Task: estimate the r2SCAN shifted to the HSE06 gap result for AgCu2F8 in P21/c.
Answer: refractive index at 589 nm (at 13° from a) 1.76, refractive index at 589 nm (along b) 2.26 and refractive index at 589 nm (at 50° from c) 2.46

Task: estimate the r2SCAN+rVV10 result for C11H9CuN2O6P in P-1.
Answer: net moment 0.0 μB per atom

Q: What does DFT-r2SCAN give for YbMn2As2 in P-3m1?
A: The bulk over shear modulus is 1.41, the longitudinal sound speed is 4.16 km/s, the transverse sound speed is 2.51 km/s, the mean sound speed is 2.77 km/s, the Debye temperature is 301 K and the minimum lattice thermal conductivity is 0.68 W/(m K).

Task: estimate the DFT-r2SCAN result for CoIr4Ga5 in P4/mmm.
Answer: mean Bader basin volume (Co) 12.0 Å³, mean Bader basin volume (Ir) 18.0 Å³ and mean Bader basin volume (Ga) 10.1 Å³

Task: estimate the r2SCAN+rVV10 result for SrIn2Bi in P4/mmm.
Answer: states at Fermi level with spin-orbit coupling 0.43 per eV per atom

Task: estimate the r2SCAN + spin-orbit coupling result for C15H16N4O2 in Cc.
Answer: valence spin splitting 1 meV and conduction spin splitting 0.00 meV

Q: What does r2SCAN shifted to the HSE06 gap give for PbZnIn2O6 in R3?
A: The refractive index at 589 nm (across c) is 2.33 and the refractive index at 589 nm (along c) is 2.29.

Q: What does r2SCAN + spin-orbit coupling give for CsY(SeO3)2 in Pa-3?
A: The r2SCAN gap with the coupling is 4.55 eV.

Q: What does DFT-r2SCAN give for Zr5Mn4Ni in P4/mmm?
A: The permittivity at 633 nm (ε1) is -5.4 and the permittivity at 633 nm (ε2) is 25.

Q: What does DFT-r2SCAN give for La5Pd2Au5 in C2/m?
A: The mean Bader charge (La) is 1.56 e, the mean Bader charge (Pd) is -0.85 e and the mean Bader charge (Au) is -1.21 e.

Task: estimate the r2SCAN+U result for Fe4O(PO4)2 in P21/c.
Answer: energy above hull 5 meV/atom and density 4.22 g/cm³

Task: estimate the r2SCAN+rVV10 shifted to the HSE06 gap result for Ca2SnGeTe4 in P2/m.
Answer: theoretical onset above band gap 0.18 eV, onset of direct absorption at 10 per μm 2.08 eV, direct absorption at 589 nm 11 per μm and efficiency of an ideal solar cell 0.5 μm thick by direct absorption 25.4 %

Q: What does DFT-r2SCAN give for Li5SiP3 in Cc?
A: The field gradient Vzz (Si) is 8.04 ×10²¹ V/m² and the field gradient's asymmetry (Si) is 0.07.

Q: What does DFT-r2SCAN give for La3Cu2In9 in Immm?
A: The colour CIELAB (L*) is 81, the colour CIELAB (a*) is 0.00, the colour CIELAB (b*) is 1 and the colour CIELAB (C*) is 1.

Task: estimate the DFT-r2SCAN result for ScPtSi2 in Pnma.
Answer: resistivity times mean free path along worst axis 45.2 ×10⁻¹⁶ Ω m²

Q: What does DFT-r2SCAN give for Sc3Au2Sn in Cmmm?
A: The reflectance (450 nm) is 46 %, the reflectance (550 nm) is 43 %, the reflectance (633 nm) is 46 % and the reflectance (650 nm) is 46 %.